Calculated properties

formula  space group  system  functional  remark  electron affinity [eV]
WSeTe  P63mc  sheet, 2 layers  r2SCAN  doubtful  3.33